An oxygen substitutional on nitrogen (site 7 of 7) in Ti₃Hf₄N₇ in R3m, no. 160 (14.3% O) was studied in r2SCAN, where its a equals 3.123 Å, its unit cell dimension c equals 53.52 Å, its average bond length at the dopant site (6 nearest neighbors) equals 2.265 Å and its change in cell volume per atom equals 0.230 %.
Within r2SCAN+D3(BJ), an arsenic substitutional on sulfur (site 4 of 4) in ReVW₂S₈ in Pmm2, no. 25 (1 in 16) is found to have an a of 3.157 Å, a unit cell dimension b of 12.22 Å, a unit cell dimension c of 5.474 Å, an average bond length at the dopant site (3 nearest neighbors) of 2.475 Å and a change in cell volume per atom of 0.171 %.
A beryllium substitutional on platinum in Cr3Si-type PtNb₃ (1 in 8) was studied in r2SCAN, where its a equals 5.158 Å, its average bond length at the dopant site (12 nearest neighbors) equals 2.814 Å and its change in cell volume per atom equals -0.788 %.
Within r2SCAN, In₂Ge₂O₇ in I4₁/amd, no. 141 is found to have an a of 6.897 Å and a unit cell dimension c of 9.756 Å.
Al₅Zn₂Sr in Immm, no. 71 was studied in r2SCAN, where its a equals 4.189 Å, its unit cell dimension b equals 7.300 Å, its unit cell dimension c equals 9.994 Å, its theoretical density equals 3.839 g/cm³, its average nearest-neighbor distance ⟨d_NN⟩ equals 2.624 Å and its shortest interatomic distance d_min equals 2.527 Å.
Within r2SCAN, a magnesium substitutional on tungsten in hexagonal WC in P6̄m2, no. 187 (2.78% Mg) is found to have an a of 2.918 Å, a unit cell dimension c of 2.832 Å, an average bond length at the dopant site (6 nearest neighbors) of 2.292 Å and a change in cell volume per atom of 0.236 %.
NbW2 in P-3m1 was studied in r2SCAN, where its a equals 4.540 Å, its unit cell dimension c equals 2.772 Å, its theoretical density equals 15.46 g/cm³, its average nearest-neighbor distance ⟨d_NN⟩ equals 2.772 Å and its shortest interatomic distance d_min equals 2.772 Å.
Within r2SCAN, FePdNi4 in C2/m is found to have an a of 8.027 Å, a unit cell dimension b of 3.560 Å, a unit cell dimension c of 5.119 Å, a theoretical density of 9.515 g/cm³, an average nearest-neighbor distance ⟨d_NN⟩ of 2.488 Å and an interaxial angle β in the conventional cell of 108.7 degrees.
Within r2SCAN, BiHgAs in P3m1, no. 156 is found to have an a of 4.139 Å and a unit cell dimension c of 5.919 Å.
Within r2SCAN, AlZn₂Rh₃ in Cmmm, no. 65 is found to have an a of 4.213 Å, a unit cell dimension b of 12.63 Å and a unit cell dimension c of 5.968 Å.
CdI2-type HfTe₂ was studied in r2SCAN+D3(BJ), where its a equals 3.973 Å and its unit cell dimension c equals 6.765 Å. In the lab, it shows a = 3.949, c = 6.651 Å (octahedral coordination).
Ti substituting for V in Mg2VNi9 in P4/mmm (1 in 4) was studied in r2SCAN, where its a equals 3.576 Å, its unit cell dimension c equals 10.74 Å, its average bond length at the dopant site (12 nearest neighbors) equals 2.512 Å and its change in cell volume per atom equals 0.441 %.
A zinc substitutional on palladium in PdRh₄La₆ in I4̄2m, no. 121 (1 in 4) was studied in r2SCAN (remark: doubtful: the cells may differ in a second way, such as a distortion that only some of them made, so their differences needn't come from the stated change), where its a equals 5.758 Å, its unit cell dimension c equals 17.10 Å, its average bond length at the dopant site (8 nearest neighbors) equals 2.874 Å and its change in cell volume per atom equals 0.610 %.
Zn substituting for Al (site 1 of 2) in Ga3AlN3As in Cm (1 in 4) was studied in r2SCAN, where its a equals 22.91 Å, its unit cell dimension b equals 3.299 Å, its unit cell dimension c equals 5.866 Å, its average bond length at the dopant site (4 nearest neighbors) equals 2.102 Å and its change in cell volume per atom equals -0.089 %.
PdF₅ in C2/c, no. 15 was studied in r2SCAN+D3(BJ), where its a equals 9.260 Å, its unit cell dimension b equals 4.826 Å and its unit cell dimension c equals 7.028 Å.
Within r2SCAN, Hg substituting for B (site 3 of 5) in GaB5P6 in P1 (1 in 10) is found to have an a of 3.307 Å, a unit cell dimension b of 5.564 Å, a unit cell dimension c of 9.136 Å, an average bond length at the dopant site (4 nearest neighbors) of 2.398 Å and a change in cell volume per atom of 6.410 %.
Mo₃WZr₂ in R3̄m, no. 166 was studied in r2SCAN, where its a equals 5.368 Å, its unit cell dimension c equals 13.24 Å, its theoretical density equals 9.861 g/cm³, its average nearest-neighbor distance ⟨d_NN⟩ equals 2.841 Å and its average distance from Mo to its 6 nearest neighbors equals 2.688 Å.
MoVTaC₂ in R3m, no. 160 was studied in r2SCAN, where its a equals 3.042 Å and its unit cell dimension c equals 21.41 Å.
Cl substituting for S (site 2 of 3) in AlPS3Se in P1 (1 in 18) was studied in HSE06, where its a equals 5.647 Å, its unit cell dimension b equals 5.899 Å, its unit cell dimension c equals 6.065 Å, its average bond length at the dopant site (2 nearest neighbors) equals 2.539 Å and its change in cell volume per atom equals 2.402 %.
Within PBEsol, a (010) surface slab of NiSc₂As (about 9 Å thick (on the ordered crystal's own axes)) is found to have an a of 3.821 Å, a unit cell dimension b of 9.853 Å, an average nearest-neighbor distance ⟨d_NN⟩ of 2.536 Å and a z_max − z_min of the atomic positions of 7.550 Å.
Within r2SCAN, Nb₅Ta₃N₈ in P3m1, no. 156 is found to have an a of 2.948 Å and a unit cell dimension c of 23.05 Å.
Re substituting for Ru in SrRu2O6 in P-31m (1 in 6) was studied in r2SCAN, where its a equals 5.234 Å, its unit cell dimension c equals 5.237 Å, its average bond length at the dopant site (6 nearest neighbors) equals 1.901 Å and its change in cell volume per atom equals 1.464 %.
A zinc substitutional on aluminum (next to 12 Al) in Al₇Ni in Fm3̄m, no. 225 (1 in 28) was studied in r2SCAN, where its a equals 7.796 Å, its average bond length at the dopant site (12 nearest neighbors) equals 2.755 Å and its change in cell volume per atom equals -0.133 %.
TiPtS2Se2 in Pm was studied in r2SCAN+rVV10, where its a equals 5.884 Å, its unit cell dimension b equals 3.546 Å and its unit cell dimension c equals 5.920 Å.